First-principles data

Crystal & Symmetry & System & Functional & Remark & Result & measured \\
\hline
YSi$_2$ & P6/mmm & Sb replacing Si, on 1 of 24 sublattice sites & rMS-RPBEl & doubtful: it includes the strain energy of another functional's geometry & ΔE$_{sub}$ 1.08 eV & - \\
FeCo3Pt & P21/m & (010) surface, 7.2 Å film & r²SCAN & - & vacuum work function 4.54 eV & - \\
V$_2$Mo$_3$Cr$_4$ & P$\bar{3}$m1 & - & r²SCAN & - & formation enthalpy 0.08 eV atom⁻¹ & - \\
ceria (CeO2) & Fm-3m & K substituting for Ce, 1 in 8 & PBEsol & - & theoretical widest band gap in the vicinity of the Fermi level 1.843 eV; theoretical HOMO-LUMO gap 0.000 eV & undoped CeO2 (Fm-3m): band gap = 3.2 eV (bulk) \\
MoIr & P4/mmm & (110) slab, slab thickness = 5.8 Å & PBEsol & - & near-Fermi-level density of states (DOS, window half-width ≈ 0.2 eV) 1.183 states/eV per atom & - \\
Fe$_5$Al$_6$ & Immm & (001) slab, slab thickness = 5.9 Å & PET-OMat-S (machine-learned potential) & - & E$_{surf}$ 1.81 J/m2 & - \\
TaAlB & Cmcm & (100) surface, 4.9 Å film & r²SCAN & - & mean NN distance 2.215 Å; slab thickness between the outermost nuclei 3.612 Å; minimum distance between any two atoms 1.698 Å & - \\
ZrNbSi$_2$As$_2$ & P4mm & Hf replacing Zr, on 1 of 4 sublattice sites & r2SCAN-L & - & near-Fermi-level density of states (DOS, window half-width ≈ 0.4 eV) 0.280 states/eV per atom & - \\
Ca$_2$N$_2$I & C2/c & - & PET-OMat-S (machine-learned potential) & - & cell volume per atom 20.4 Å3/atom & - \\
TiTa$_2$Nb$_5$ & I4/mmm & Zr replacing Ti, on 1 of 4 sublattice sites & HSE06 & - & near-Fermi-level density of states (DOS, window half-width ≈ 0.4 eV) 1.242 states/eV per atom & - \\
K$_4$PbF$_6$ & R$\bar{3}$c & neutral K monovacancy (8-fold site), supercell size: 44 atoms & PBEsol & doubtful: the cell's symmetry or starting geometry may have kept it from a lower structure & maximum atom-resolved spin moment 0.093 μB & - \\
SnGa$_2$O$_4$ & Ama2 & neutral Sn monovacancy, pure-element reservoirs, 42-atom supercell & r2SCAN+D3(BJ)-ATM & - & defect formation energy 3.89 eV & - \\
Ti7Mn2 & C2/m & - & LDA & - & near-Fermi-level density of states (DOS, window half-width ≈ 0.2 eV) 1.082 states/eV per atom & - \\
Cu$_6$Zn & R$\bar{3}$ & Li replacing Zn, on 1 of 4 sublattice sites & BEEF-vdW & - & near-Fermi-level density of states (DOS, window half-width ≈ 0.4 eV) 0.293 states/eV per atom & - \\
Mo7Ag & P4/mmm & neutral Ag-on-Mo antisite (site 3 of 3), 32-atom cell, Ag-rich & r2SCAN+SOC & doubtful: it includes the strain energy of another functional's geometry & defect formation energy 1.93 eV & - \\
Hf2W10Mo9C21 & P31m & close pair & r2SCAN+SOC & doubtful: it includes the strain energy of another functional's geometry & pair interaction energy E$_{int}$ (negative values indicate attraction) 0.154 eV & - \\